Formula; Space group; System; Method; Net spin moment of the cell [μB]; Largest spin moment on one atom [μB]
Cs3ReO5; Cmcm; N substituting for O (site 3 of 3), 1 in 20; r2SCAN; 1; 0.681